DFT results

We ran DFT (LDA) on RuNbO₄ in Cmmm (+1.2% uniaxial strain along [100]) and found that its D(E) averaged from about 0.2 eV below to about 0.2 eV above E_F is 0.736 states/eV per atom, its E(ε) − E(0) is 1.723 meV per atom and its σ (uniaxial, tension positive) is 4.227 GPa.